Calculated properties

With LAK on r²SCAN geometries, we obtain for an O atom (bonded to 4 Zn; 3.78 Å from the defect) (the lower in coupling of 2 such) at interstitial H (charge -1; as a hydroxyl; nearest metals Zn at 2.3 Å, Zn at 2.4 Å, Zn at 2.6 Å, Ga at 2.6 Å and Zn at 2.6 Å) in amorphous Ga-Zn mixed oxide with a molar Ga-to-Zn ratio of 1:5 (remark: such values missed their lab check; a learned potential made the glass; metals trap two of the electrons, and in HSE06 such forms are almost never as stable as charge +1; includes a lasting rearrangement of the glass) a ¹⁷O NMR quadrupolar coupling parameter C_Q of -0.89 MHz.

With ωB97M-V/SMD//B3LYP-D4, we obtain for the aqueous cleavage of the Si-N bond of Si(NH2)3-NH2 (a cluster model of silicon nitride) by H3PO4 (no further explicit waters, etchant at 1 mol/L, associative path) (remark: this method missed its lab check; the change with temperature is unreliable; ωB97M-V's Si-N barriers are far below those from measured etch rates) a Gibbs free energy of activation ΔG‡ at 80 °C for the greatest climb from the reactants or any previously reached minimum of 31.1 kJ mol⁻¹, a log₁₀(k_TST/s⁻¹) per bond (80 °C, [etchant] = 1 M) of 8.3, a Gibbs free energy of activation ΔG‡ at 160 °C for the greatest climb from the reactants or any previously reached minimum of 28.0 kJ mol⁻¹ and a log₁₀(k_TST/s⁻¹) per bond (160 °C, [etchant] = 1 M) of 9.6.

Calculations on one Ti adatom on strained Ru(0001) (ε_xx = ε_yy = +3%) with r²SCAN+rVV10 yield a shortest adatom–Ru bond length at the saddle point of the hop with the lowest activation energy of 2.33 Å, a perpendicular height at the transition state for the most favourable hop, referenced to the clean surface's highest atom of 1.71 Å, a Bader charge at the transition state for the most favourable hop of 1.10 e and a size of the adatom's Hirshfeld spin moment at the activated state of the easiest hop of 0.00 μB.

With r²SCAN with a full core hole, we obtain for an O atom (neighbours Ga at 1.91 Å (which has 5 O), In at 2.13 Å (5 O), In at 2.16 Å (6 O)) in amorphous InGaZnO_x (In/Ga/Zn molar ratio 1/4/1) (defect-free, melt-quenched sample 4, broadened by 1 eV, energy scale aligned to the experimental peak of ZnO) (remark: such values missed their lab check; a learned potential made the glass) a leading-edge position of the O K-edge XAS at σ_abs = 0.25 Mb of 531.32 eV, a normalized first moment of the O K-edge XAS spectrum over 528–548 eV of 538.76 eV, an O K-edge XAS peak position (1st of 2 peaks) of 532.8 eV and a hν at the 2nd of 2 O K-edge absorption maxima of 539.9 eV.